First-principles data

ZrTe3 (P4/mmm) was studied in DFT-PBEsol (remark: doubtful), where its density of states within about 0.2 eV of the Fermi energy equals 0.944 states/eV per atom and its mean magnitude of the group velocity on the Fermi surface equals 4.406 10⁵ m/s. Within WC, GaInNSb (P3m1) (remark: doubtful: the k-mesh, or the interpolation on it, may be too coarse) is found to have a density of states within about 0.2 eV of the Fermi energy of 0.273 states/eV per atom. Within rev-vdW-DF2, Y2CI2 (P-3m1) is found to have an average volume per atom of 26.7 A^3/atom. Within PET-OMat-S (machine-learned potential), NiNb8 (Fmmm) (at 4 GPa) is found to have an average volume per atom of 17.2 A^3/atom.